Formula & Space group & Functional & Remark & Result \\
\hline
SnSe2 on GaSe & - & r2SCAN+rVV10 with HSE06 band edges & this method failed a lab check: barrier for holes & valence-band edge of GaSe above that of SnSe2 0.141 eV \\
Pnma Ni2Ge(001) on R-3m YOF(0001) & - & r2SCAN+rVV10 & - & closest atomic contact across the interface 2.13 Å; interface dipole potential step ΔV 0.860 eV \\
Na/AlGaAs2 (110) Schottky contact & - & r2SCAN with HSE06 band edges & this method failed a lab check: a barrier's change between two contacts on one III–V crystal; this method failed a lab check: a barrier's change between two nitrides or other such compounds on Si or Ge & n-SBH 0.620 eV; p-SBH 1.12 eV \\
RbF (100)/GaAs (100) & - & r2SCAN+rVV10 with HSE06 band edges & - & valence-band edge of RbF above that of GaAs -5.14 eV; conduction-band edge of RbF above that of GaAs 1.29 eV \\
TaIr3 (111) on Ru (0001) & - & r2SCAN+rVV10 & - & work of separation per unit area 6.12 J/m2; closest atomic contact across the interface 2.67 Å; contact potential difference Φ(TaIr3) − Φ(Ru) 0.351 eV \\
Hf3AlC2 MAX phase & P63/mmc & DFT (r2SCAN) & - & elastic shear modulus 131 GPa; elastic modulus (E) 311 GPa \\
MgTe2 (100) on TeO3 (01-12) & - & r2SCAN+rVV10 & - & work of separation per unit area 2.36 J/m2; closest atomic contact across the interface 1.95 Å; interface dipole potential step ΔV -3.68 eV \\
Er/BAs (001) Schottky contact & - & r2SCAN with HSE06 band edges & this method failed a lab check: a barrier's change between two contacts on one III–V crystal; this method failed a lab check: a barrier's change between two nitrides or other such compounds on Si or Ge; 4f levels left out & n-SBH 1.05 eV; p-SBH 0.707 eV \\
CaPdF6 (01-12) on MoSe2 (0001) & - & r2SCAN+rVV10 & - & work of separation per unit area 0.283 J/m2; closest atomic contact across the interface 2.77 Å; interface dipole potential step ΔV 1.13 eV \\
Pm-3m CoGa(110) on I222 Ag2BaSnSe4(001), fit 2 & - & r2SCAN+rVV10 & this method failed a lab check: work of separation & work of separation per unit area 1.43 J/m2 \\
Pm-3m CoAl(110) on R-3m KSmS2(10-14) & - & r2SCAN+rVV10 with HSE06 band edges & this method failed a lab check: a barrier's change between two metals on one substrate; 4f levels left out & n-SBH 0.378 eV; p-SBH 2.71 eV \\
Sn (100) on ZrSi2 (021) & - & r2SCAN+rVV10 & - & work of separation per unit area 1.28 J/m2; closest atomic contact across the interface 2.66 Å; contact potential difference Φ(Sn) − Φ(ZrSi2) -0.873 eV \\
P63/mmc Ti2AlN(0001) on I-42d AgGaS2(103) & - & r2SCAN+rVV10 with HSE06 band edges & this method failed a lab check: a barrier's change between two metals on one substrate & n-SBH 0.701 eV; p-SBH 1.57 eV \\
hexagonal BN (0001) on RbLaSe2 (0001) & - & r2SCAN+rVV10 & - & work of separation per unit area 0.177 J/m2; closest atomic contact across the interface 3.27 Å; interface dipole potential step ΔV 0.0904 eV \\
Nb3Ge (111) on Cu2CdSiS4 (010) & - & r2SCAN+rVV10 & - & closest atomic contact across the interface 2.43 Å; interface dipole potential step ΔV -0.972 eV \\
Cu (100) on ZnGa2S4 (100) & - & r2SCAN+rVV10 with HSE06 band edges & this method failed a lab check: a barrier's change between two metals on one substrate & n-SBH 1.63 eV; p-SBH 1.94 eV \\
Hf (0001) on SnO (001) & - & r2SCAN+rVV10 & this method failed a lab check: work of separation & work of separation per unit area 1.63 J/m2 \\
MgCN2 (01-12) on RbSmS2 (10-11) & - & r2SCAN+rVV10 & - & work of separation per unit area 0.315 J/m2; closest atomic contact across the interface 2.67 Å; interface dipole potential step ΔV 1.12 eV \\
1L-MgAl2S4/1L-PtSe2 & - & HSE06 with r2SCAN's spin-orbit shift & - & calculated band gap of PtSe2 1.74 eV; calculated band gap of MgAl2S4 3.02 eV \\
Re (10-10) on Pr2O2Te (103) & - & r2SCAN+rVV10 & - & closest atomic contact across the interface 1.99 Å; interface dipole potential step ΔV 1.68 eV \\
Fm-3m CaSe(100) on Fd-3m Si(110), fit 2 & - & r2SCAN+rVV10 & - & work of separation per unit area 0.582 J/m2; closest atomic contact across the interface 2.45 Å; interface dipole potential step ΔV -1.99 eV \\
Ta4AlC3 (0001) on YSF (0001) & - & r2SCAN+rVV10 with HSE06 band edges & this method failed a lab check: a barrier's change between two metals on one substrate & n-SBH 0.751 eV; p-SBH 2.78 eV \\
V3Sb (111) on trigonal La2O3 (0001) & - & r2SCAN+rVV10 & this method failed a lab check: work of separation & work of separation per unit area 2.58 J/m2 \\
Ta (110) on CsAgO (101) & - & r2SCAN+rVV10 & this method failed a lab check: work of separation & work of separation per unit area 2.17 J/m2 \\
1L-In2Se3-tet/1L-WTeSe & - & r2SCAN+rVV10 & - & E_bind 14.7 meV/Å²; interfacial distance 3.50 Å; potential step due to the interface dipole 0.0168 eV \\
Fm-3m Ag(100) on Fm-3m KCl(100) & - & r2SCAN+rVV10 with HSE06 band edges & this method failed a lab check: a barrier's change between two metals on one substrate & n-SBH 2.57 eV; p-SBH 4.02 eV \\
V3B2 (100) on InGaZnO4 (11-20) & - & r2SCAN+rVV10 & - & closest atomic contact across the interface 1.91 Å; interface dipole potential step ΔV -0.493 eV \\
FeCo (110) on SnO2 (100) & - & r2SCAN+rVV10 with HSE06 band edges & this method failed a lab check: a barrier's change between two metals on one substrate & n-SBH -0.346 eV; p-SBH 3.20 eV \\
orthorhombic TbMnSi2 & Cmcm & DFT (r2SCAN) & - & average volume per atom 16.8 Å³/atom \\
I41/a SrMoO4(001) on Fm-3m BaTe(100) & - & r2SCAN+rVV10 with HSE06 band edges & - & valence-band edge of SrMoO4 above that of BaTe -3.89 eV; conduction-band edge of SrMoO4 above that of BaTe -0.748 eV \\
monolayer WS2 on Ta(111) & - & r2SCAN+rVV10 with HSE06 band edges & this method failed a lab check: a barrier's change between two contacts, against spectra & n-SBH 0.631 eV; p-SBH 1.43 eV \\
Cu (100) on BaO2 (001) & - & r2SCAN+rVV10 & - & closest atomic contact across the interface 1.94 Å; interface dipole potential step ΔV 0.575 eV \\